First-principles data

Within r²SCAN+rVV10, triclinic AgInZrTe4 (P1) is found to have a density of 6.18 g/cm³, an energy above competing phases of 97 meV/atom and a cohesive energy of 3.66 eV/atom.
monoclinic KLi2(OH)3 (P21/m) was studied in r²SCAN+rVV10, where its density equals 2.09 g/cm³, its energy above competing phases equals -25 meV/atom and its cohesive energy equals 3.82 eV/atom.
Within r²SCAN, monoclinic Sr3LaScN4 (P21/c) is found to have a density of 4.81 g/cm³, an energy above competing phases of 33 meV/atom and a cohesive energy of 4.78 eV/atom.
rhombohedral CoGa2O5 (R-3m) was studied in r²SCAN+U, where its density equals 5.32 g/cm³ and its energy above competing phases equals 211 meV/atom.
orthorhombic Zn3NiTe5 (Pbam) was studied in r²SCAN+rVV10, where its density equals 6.30 g/cm³, its energy above competing phases equals 61 meV/atom, its cohesive energy equals 2.87 eV/atom and its states at Fermi level equals 0.16 per eV per atom.
Within r²SCAN, triclinic MoCu3 (P-1) (nonmagnetic calculation) is found to have a density of 9.41 g/cm³, a cohesive energy of 4.27 eV/atom and a states at Fermi level of 0.375 per eV per atom.
Mg3RuO5 (C2/c) was studied in r²SCAN, where its density equals 4.61 g/cm³, its energy above competing phases equals 101 meV/atom, its cohesive energy equals 5.13 eV/atom and its states at Fermi level equals 0.26 per eV per atom.
orthorhombic GaSi2Sb (Pmn21) was studied in r²SCAN+rVV10, where its density equals 4.30 g/cm³, its cohesive energy equals 3.89 eV/atom and its states at Fermi level equals 0.018 per eV per atom.
monoclinic Y2Ga3Ge4 (C2/m) (nonmagnetic calculation) was studied in r²SCAN, where its density equals 6.20 g/cm³, its cohesive energy equals 4.06 eV/atom and its states at Fermi level equals 0.195 per eV per atom.
Within r²SCAN+U, monoclinic CuMgFeO3 (P2/m) is found to have a density of 4.96 g/cm³ and an energy above competing phases of 27 meV/atom.
orthorhombic Na4Li7Cu3SnTe9 (C2221) was studied in HSEsol, where its density equals 4.55 g/cm³ and its energy above competing phases equals 49 meV/atom.
Within r²SCAN, monoclinic Na2W4O13 (C2/m) (nonmagnetic calculation) is found to have a density of 6.42 g/cm³ and a cohesive energy of 5.95 eV/atom.